Computed values

Calculations on the reaction CNH* → CN* + H* on Si/Ti-terminated Ti5Si3(0001) with r²SCAN+rVV10//rev-vdW-DF2 (remark: the same calculation in rev-vdW-DF2 missed its lab check; run without spin, with rev-vdW-DF2's change with spin added; the program warned about an electronic state; an adsorbed atom has sunk below the surface) yield an intrinsic activation energy of the surface step, from the adsorbed reactant of 0.02 eV.

With r²SCAN+rVV10//rev-vdW-DF2, we obtain for BH3(a) → BH2(a) + H(a) on the Mo(321) surface with a preadsorbed iodine density of 6.3 atoms/nm² (1.11 nm² cell) (remark: the same calculation in rev-vdW-DF2 missed its lab check on clean surfaces' barriers) an intrinsic activation energy of the surface step, from the adsorbed reactant of 0.18 eV, an Ea of the reverse step, with the products adsorbed apart as the reference of 0.81 eV and a transition-state energy relative to that on the clean surface, both referenced to the gas phase of 0.82 eV.

Calculations on the reaction CH2CHCHC* → CHCHCHC* + H* on Al/Cu-terminated θ-CuAl2(101) with rev-vdW-DF2 (remark: this method missed its lab check; the surface itself rearranges) yield an intrinsic activation energy of the surface step, from the adsorbed reactant of 1.06 eV.

With RPBE//rev-vdW-DF2, we obtain for the reaction CH2NH* → CH2* + NH* on Al/Ru-terminated RuAl(110) an intrinsic activation energy of the surface step, from the adsorbed reactant of 1.16 eV and an ETS − E(gas-phase reactant) of 0.12 eV.

Calculations on the RuCl2(CO)3* → RuCl(CO)3* + Cl* step on CsCl-type RuSi(110) with Ru/Si termination and a N(CH3)2 precoverage of 3.1 nm⁻² (0.97 nm² cell) with r²SCAN+rVV10//rev-vdW-DF2 (remark: the same calculation in rev-vdW-DF2 missed its lab check on clean surfaces' barriers; the surface itself rearranges; the barrier may be too high, as the path starts above the reactants' lowest state) yield an intrinsic activation energy of the surface step, from the adsorbed reactant of 1.32 eV.

With rev-vdW-DF2, we obtain for the conversion of adsorbed N2H4 to adsorbed NH2NH plus adsorbed hydrogen on Ru(0001) covered beforehand by 1.3 DMBD per nm² (1.59 nm² cell, dmbd: 2,3-dimethylbutadiene) (remark: this method missed its lab check on clean surfaces' barriers) an intrinsic activation energy of the surface step, from the adsorbed reactant of 0.85 eV and an Ea of the reverse step, with the products adsorbed apart as the reference of 1.60 eV.

With optB88-vdW//rev-vdW-DF2, we obtain for the reaction SiH3CH3* → CH3* + SiH3* on Si-terminated MnP-type RhSi(011) (b < a < c) with 12.6 Si per nm² preadsorbed (1.58 nm² cell) (remark: the same calculation in rev-vdW-DF2 missed its lab check on clean surfaces' barriers; the search may have missed a lower arrangement of the layer) an intrinsic activation energy of the surface step, from the adsorbed reactant of 1.66 eV, an Ea of the reverse step, with the products adsorbed apart as the reference of 2.40 eV and an ETS − E(gas-phase reactant) of 1.23 eV.

Calculations on CH3OH* dissociation to CH2OH* + H* at the (100) surface of rhodium with RPBE//rev-vdW-DF2 yield an intrinsic activation energy of the surface step, from the adsorbed reactant of 0.72 eV and an ETS − E(gas-phase reactant) of 0.64 eV.

Calculations on the reaction CH3OH* → CH2OH* + H* on Ir(211) precovered with 9.1 CO per nm² (1.09 nm² cell) with optB88-vdW//rev-vdW-DF2 (remark: the same calculation in rev-vdW-DF2 missed its lab check on clean surfaces' barriers) yield an intrinsic activation energy of the surface step, from the adsorbed reactant of 1.06 eV, an ETS − E(gas-phase reactant) of 0.38 eV and a transition-state energy relative to that on the clean surface, both referenced to the gas phase of 0.75 eV.

Calculations on the CoCl* → Co* + Cl* step on the (110) surface of CoSi2 with mixed Co/Si termination with RPBE//rev-vdW-DF2 (remark: the top lies below the separated reactants or products) yield an intrinsic activation energy of the surface step, from the adsorbed reactant of -0.02 eV.

Calculations on the reaction TaCp2(NH)* → TaCp2* + NH* on N-terminated ε-TaN(10-11) with rev-vdW-DF2 (remark: this method missed its lab check) yield an intrinsic activation energy of the surface step, from the adsorbed reactant of 0.86 eV.

With rev-vdW-DF2, we obtain for the splitting of surface-bound C2H2 into surface-bound CHC and one hydrogen adatom on the molybdenum/silicon-terminated (110) face of tetragonal MoSi2 (remark: this method missed its lab check) an intrinsic activation energy of the surface step, from the adsorbed reactant of 1.83 eV and an ETS − E(gas-phase reactant) of -1.29 eV.

Calculations on the reaction Ni(acac)* → Ni(CH3C(O)CHC(CH2)O)* + H* on Si-terminated NiSi2(111) (acac: acetylacetonate) with rev-vdW-DF2 (remark: this method missed its lab check; the barrier may be too low, as DFT didn't follow the whole path) yield an intrinsic activation energy of the surface step, from the adsorbed reactant of 0.73 eV.

With optB88-vdW//rev-vdW-DF2, we obtain for the reaction Hf(CH3O)(MeCp)2(CH3)(NH)* → Hf(CH3O)(MeCp)2(CH3)* + NH* on Hf/N-terminated HfN(100) (remark: the same calculation in rev-vdW-DF2 missed its lab check) an intrinsic activation energy of the surface step, from the adsorbed reactant of 1.69 eV.

Calculations on the reaction CH2C(CH)CH2* → CH2C(C)CH2* + H* on Al-terminated Ni2Al3(10-11) with r²SCAN+rVV10//rev-vdW-DF2 (remark: the same calculation in rev-vdW-DF2 missed its lab check) yield an intrinsic activation energy of the surface step, from the adsorbed reactant of 1.74 eV.

Calculations on the reaction Al(CH3)(Cp)* → Al(Cp)* + CH3* on Al/Cu-terminated η2-CuAl(001) (axes b < c < a) with optB88-vdW//rev-vdW-DF2 (remark: the same calculation in rev-vdW-DF2 missed its lab check) yield an intrinsic activation energy of the surface step, from the adsorbed reactant of 0.46 eV.

Calculations on the reaction Al(N(CH3)2)2(iPr-amd)* → Al(N(CH3)2)(iPr-amd)* + N(CH3)2* on Al-terminated NiAl(100) (iPr-amd: N,N'-diisopropylacetamidinate) with r²SCAN+rVV10//rev-vdW-DF2 (remark: the same calculation in rev-vdW-DF2 missed its lab check) yield an intrinsic activation energy of the surface step, from the adsorbed reactant of 0.64 eV and an ETS − E(gas-phase reactant) of -2.64 eV.

Calculations on COH* decomposition to OH* + C* on Si-terminated ZrSi2 (021) (axes ordered c < a < b) with RPBE//rev-vdW-DF2 yield an intrinsic activation energy of the surface step, from the adsorbed reactant of 0.40 eV.

With r²SCAN+rVV10//rev-vdW-DF2, we obtain for the reaction SiClCH3* → SiCH3* + Cl* on Si/Ti-terminated C54-TiSi2(131) (axes a < b < c) (remark: the same calculation in rev-vdW-DF2 missed its lab check) an intrinsic activation energy of the surface step, from the adsorbed reactant of 0.04 eV.

With RPBE//rev-vdW-DF2, we obtain for MoO2Br2(ads) → MoOBr2(ads) + O(ads) on Si-terminated Mo5Si3(110) (remark: it probably has a faster way to split) an intrinsic activation energy of the surface step, from the adsorbed reactant of 0.40 eV and an ETS − E(gas-phase reactant) of -0.56 eV.

With rev-vdW-DF2, we obtain for CO* → C* + O* on mixed Ni/Si-terminated NiSi(111) with 8.6 CO/nm² preadsorbed (1.16 nm² cell) (remark: this method missed its lab check on clean surfaces' barriers; the layer rearranges into a higher form than its reference, and a lower one may exist; the barrier may be far too high, as the path may not begin at the reactant's lowest pose; the surface itself rearranges) an intrinsic activation energy of the surface step, from the adsorbed reactant of 1.43 eV.

Calculations on the conversion of cyclo[C(CH3)CH2CH2CH2CH]* to cyclo[C(CH3)CH2CH2CHCH]* plus H* on the (210)-oriented, Si-terminated HfSi slab (axes b < c < a) with rev-vdW-DF2 (remark: this method missed its lab check) yield an intrinsic activation energy of the surface step, from the adsorbed reactant of 0.90 eV and an ETS − E(gas-phase reactant) of -0.04 eV.

Calculations on the surface reaction SiCl4_ad → SiCl3_ad + Cl_ad on Si-terminated Mo3Si(110) in the presence of 7.4 coadsorbed Br per nm² (1.35 nm² cell) with optB88-vdW//rev-vdW-DF2 (remark: the same calculation in rev-vdW-DF2 missed its lab check on clean surfaces' barriers; the saddle has no imaginary mode on a rigid slab; the layer rearranges into a higher form than its reference, and a lower one may exist; a lower path may have been missed) yield an intrinsic activation energy of the surface step, from the adsorbed reactant of 2.56 eV and an ETS − E(gas-phase reactant) of 2.08 eV.

Calculations on the reaction SiH4* → SiH3* + H* on Si-terminated IrSi(011) (axes b < a < c) precovered with 4.4 PF3 per nm² (1.57 nm² cell) with optB88-vdW//rev-vdW-DF2 (remark: the same calculation in rev-vdW-DF2 missed its lab check on clean surfaces' barriers; the saddle is mainly another motion than the bond's breaking) yield an intrinsic activation energy of the surface step, from the adsorbed reactant of 0.21 eV and an ETS − E(gas-phase reactant) of -0.14 eV.